First-principles data

Compound; Space group; Case; Theory; Density of states within about 0.4 eV of the Fermi level [states/eV per atom]
Hf₅Ga₂C₃; C2/m; P_{C} center (site 2 of 2), 1 out of 9; HSE06; 0.224
SrRu₂BGe₂; P4/mmm; Ba_{Sr} center, 1 out of 4; vdW-DF-cx; 0.431